Computed values

## Nb3S in C2, Ta substituting for Nb (4-fold site), 1 in 24
r2SCAN meta-GGA results
DOS near EF (about ±0.4 eV): 0.578 states/eV per atom

## RuCu4Al5 in Cm, neutral H interstitial, 30-atom cell
r2SCAN meta-GGA results
DOS near EF (about ±0.4 eV): 0.287 states/eV per atom

## URuAl in P-62m
GGA-PBEsol results
DOS near EF (about ±0.4 eV): 1.752 states/eV per atom
spin polarization near the Fermi level: 40.97 %
maximum spin magnetic moment on a single atom: 1.359 Bohr magnetons

## Hf4InN in P2/m, monoclinic
vdW-DF-cx results
remark: doubtful: the average over energy may be far from the value at the Fermi level itself, and can even change the other way
DOS near EF (about ±0.4 eV): 0.619 states/eV per atom

## Nb5WCN5 in Cm, monoclinic
r2SCAN meta-GGA results
DOS near EF (about ±0.4 eV): 0.203 states/eV per atom

## Sb2AsS2 in C2/m, monoclinic
BEEF-vdW results
DOS near EF (about ±0.4 eV): 0.035 states/eV per atom

## IrCoZn6 in Pmm2
GGA-PBEsol results
DOS near EF (about ±0.4 eV): 0.429 states/eV per atom

## Ru5Ni2Al7 in P4/mmm, tetragonal
BEEF-vdW results
DOS near EF (about ±0.4 eV): 0.598 states/eV per atom

## Pd2Sn4Sb in R-3m
OFR2 results
DOS near EF (about ±0.4 eV): 0.450 states/eV per atom

## Ti4VN4 in I4/m, tetragonal, Mo at the vanadium position, sublattice concentration 1/4
AM05 results
DOS near EF (about ±0.4 eV): 0.437 states/eV per atom

## Ba5RhAu2 in Pbam, orthorhombic
r²SCAN+SOC results
DOS near EF (about ±0.4 eV): 0.679 states/eV per atom

## Zr2Ti3C5 in R-3m, neutral O interstitial, 40-atom cell
SOGGA results
DOS near EF (about ±0.4 eV): 0.182 states/eV per atom

## YAl2In3Te6 in C2/m, monoclinic
DFT-LDA results
DOS near EF (about ±0.4 eV): 0.299 states/eV per atom

## D03 Fe3Si, Mn at the Si position, sublattice concentration 1/8
GGA-PBEsol results
DOS near EF (about ±0.4 eV): 1.001 states/eV per atom
spin polarization near the Fermi level: 27.07 %
total magnetic moment per cell: 39.53 Bohr magnetons
maximum spin magnetic moment on a single atom: 2.448 Bohr magnetons

## Pd7In3 in C2/m, monoclinic, neutral Pd vacancy (site 2 of 4), cell size N_atoms = 30
r2SCAN meta-GGA results
DOS near EF (about ±0.4 eV): 0.320 states/eV per atom

## BaSrPd2Ga2 in P-3m1, trigonal
vdW-DF-C09 results
DOS near EF (about ±0.4 eV): 0.708 states/eV per atom

## V3Pd2 in I4/mmm, tetragonal, Ta at the vanadium position (13-fold site), sublattice concentration 1/15
r2SCAN meta-GGA results
DOS near EF (about ±0.4 eV): 0.851 states/eV per atom

## Hf2Zr5NbN8 in P2/m, monoclinic, neutral antisite Zr on the Hf sublattice, cell size N_atoms = 32
BEEF-vdW results
DOS near EF (about ±0.4 eV): 0.327 states/eV per atom

## Ba2YPd3Sb4 in C222, orthorhombic, Pt at the Pd position (4-fold site), sublattice concentration 1/9
HISS results
DOS near EF (about ±0.4 eV): 0.295 states/eV per atom

## Pt5Ni3 in P4/mmm, tetragonal, Zn at the Ni position (site 1 of 2), doped with 16.7% zinc
GGA-PBEsol results
DOS near EF (about ±0.4 eV): 1.299 states/eV per atom
spin polarization near the Fermi level: -26.06 %
maximum spin magnetic moment on a single atom: 0.734 Bohr magnetons

## Sc2PBi in P6_3/mmc, hexagonal, Sn at the Bi position, sublattice concentration 1/8
HSE06 hybrid DFT results
DOS near EF (about ±0.4 eV): 0.360 states/eV per atom

## V5GaB2 in I4/mcm, tetragonal, neutral vanadium vacancy (14-fold site), cell size N_atoms = 32
HSE06 hybrid DFT results
DOS near EF (about ±0.4 eV): 0.348 states/eV per atom

## Nb3WPt2Al6 in R3m
BLYP results
DOS near EF (about ±0.4 eV): 0.415 states/eV per atom

## Ta2Se in P4/nmm, tetragonal, Ca at the Ta position (13-fold site), sublattice concentration 1/16
r²SCAN+D3(BJ) results
DOS near EF (about ±0.4 eV): 0.398 states/eV per atom

## body-centered cubic Mo, substitutional Sr, doped with 3.12% strontium
r2SCAN meta-GGA results
DOS near EF (about ±0.4 eV): 0.574 states/eV per atom

## TaWN2 in Pc, monoclinic
HSE06 hybrid DFT results
DOS near EF (about ±0.4 eV): 0.294 states/eV per atom
alloy formation enthalpy from the I41md parent compounds WN and TaN: 2.415 meV atom⁻¹

## Ta3Nb8 in C2/m, neutral Nb vacancy (next to 7 Nb and 1 Ta), 33-atom cell
r2SCAN meta-GGA results
DOS near EF (about ±0.4 eV): 1.292 states/eV per atom

## ScZnGaAl in Pmmm, orthorhombic, neutral antisite Al on the Ga sublattice, cell size N_atoms = 32
HSE06 hybrid DFT results
DOS near EF (about ±0.4 eV): 0.251 states/eV per atom

## C15 TiCr2, Cu at the Cr position, sublattice concentration 1/16
DFT-LDA results
DOS near EF (about ±0.4 eV): 0.866 states/eV per atom

## MgTiCu4 in F-43m, cubic, neutral Mg vacancy, cell size N_atoms = 24
HSE06 hybrid DFT results
DOS near EF (about ±0.4 eV): 0.470 states/eV per atom

## Hf3Zr3In in P63/m, neutral Hf vacancy, 28-atom cell
r2SCAN meta-GGA results
DOS near EF (about ±0.4 eV): 0.927 states/eV per atom

## RhNiSi2 in P4mm, tetragonal, Pt at the Ni position, sublattice concentration 1/8
SOGGA results
DOS near EF (about ±0.4 eV): 0.378 states/eV per atom